DFT results

GGA-PBEsol predicts that the Sn_In defect in trigonal TiVInC [P-3m1] (substitution level 1/8) has a density of states within about 0.4 eV of the Fermi level of 0.536 states/eV per atom. HSE06 gives a (110) film of NiFe (about 10 Å thick ({110} on the underlying cubic axes), with Co for the outermost Fe) a work function of 4.1 eV. GGA-PBEsol gives a (11-20)-oriented surface of trigonal Ru3RhPt2 [P3m1] (6.8 Å slab) a work function of 4.9 eV. HSE06 predicts that a film, in (010) orientation, of Ca2PdAu (slab thickness of about 9 Å, indexed in the ordered cell, Au atoms nearest the surface replaced with Zn) has a work function of 3.1 eV. SOGGA gives the Ge_Al defect in inverse Heusler Fe2CoAl (substitution level 1/8) a density of states within about 0.4 eV of the Fermi level of 0.807 states/eV per atom, a net spin moment of the cell of 38.52 μB and a largest spin moment on one atom of 2.508 μB. optB88-vdW predicts that a (10-11)-oriented surface of rhombohedral Rh3In4 [R-3m] (11.5 Å slab) has a work function of 4.4 eV. GGA-PBEsol predicts that tetragonal LaFeSnN [P4/nmm] has a density of states within about 0.4 eV of the Fermi level of 0.453 states/eV per atom, a spin polarisation near the Fermi level of -20.96 % and a largest spin moment on one atom of 2.191 μB. GGA-PBEsol gives tetragonal Cu2ZnHfS4 [P-42m] a formation energy of -0.8 eV per atom. vdW-DF3-opt1 gives the La_Y defect in tetragonal Y4ScSe4 [I4/m] (substitution level 1/16) a density of states within about 0.4 eV of the Fermi level of 0.671 states/eV per atom. HSE06+D3(BJ) gives a sheet of Ga6Te3SeS2 [Cm] (2 layers) (remark: doubtful) an ionization potential of 5.5 eV. HISS+SOC predicts that hexagonal ZrWMo2S8 [P-6m2] has a density of states within about 0.4 eV of the Fermi level of 0.095 states/eV per atom. r2SCAN+D3(BJ)-ATM predicts that a (010)-oriented surface of monoclinic Li2NbO3 [C2/m] (4.4 Å slab) has a calculated band gap of 2.7 eV.